Simulation summary

formula	space group	functional	result
WMnFe4	P63mc, hexagonal	rSCAN	density of states within about 0.4 eV of the Fermi level 0.662 states/eV per atom; spin polarisation near the Fermi level -12.32 %; largest spin moment on one atom 3.395 μB
V2AlO4	Fd-3m, cubic	PBE+rVV10L+U	density of states within about 0.4 eV of the Fermi level 0.585 states/eV per atom